the hexagonal NdAuIn (10$\bar{1}$0) surface (No. 189) (outermost layer half a layer of NdAuIn, subsurface In) was studied in r2SCAN, where its outward relaxation of surface Nd atoms relative to the slab center equals -0.24 Å, its outward relaxation of surface In atoms relative to the slab center equals 0.26 Å and its outward relaxation of surface Au atoms relative to the slab center equals -0.29 Å.

Within r2SCAN, the monoclinic ordered Mg$_{0.125}$Zn$_{0.875}$O (001) surface (No. 8) (outermost layer MgZnO$_2$, subsurface Zn$_2$O$_2$, from the bulk band edges) is found to have an electron affinity of 4.08 eV.